When Ga2Cr (space group P6/mmm) is calculated with PET-OMat-S (machine-learned potential) (remark: without LO-TO splitting), the highest-frequency Γ mode without LO–TO splitting is 237 cm-1.
When NbHf2C2N (space group Imm2) is calculated with PET-MAD-S 1.6 (machine-learned potential) (remark: without LO-TO splitting), the highest-frequency Γ mode without LO–TO splitting is 626 cm-1.
When BiZnAg (space group C2/m) is calculated with HSE (remark: without LO-TO splitting), the highest-frequency Γ mode without LO–TO splitting is 156 cm-1.
When Au3TeSe3Br (space group R3m) is calculated with GGA-PBEsol (remark: doubtful: it relaxed to a cell whose proportions differ from the given one's by over 8%; without LO-TO splitting), the highest-frequency Γ mode without LO–TO splitting is 213 cm-1.
When argutite (germania) is calculated with GGA-PBEsol (remark: without LO-TO splitting), the highest-frequency Γ mode without LO–TO splitting is 817 cm-1. In the lab, it shows a highest zone-centre phonon of 870 cm⁻¹ (rutile, single crystal, B2g, Raman).
We ran GFN1-xTB (tight binding) on ZrSi5N8 (space group F-43m) (remark: without LO-TO splitting) and found that its highest-frequency Γ mode without LO–TO splitting is 889 cm-1.
When VAu2 (space group Immm) is calculated with GGA-PBEsol (remark: not the ground state; without LO-TO splitting), the highest-frequency Γ mode without LO–TO splitting is 203 cm-1.
When Pd2MnTa (space group I4/mmm) is calculated with PET-OMat-S (machine-learned potential) (remark: not the ground state; without LO-TO splitting), the highest-frequency Γ mode without LO–TO splitting is 209 cm-1.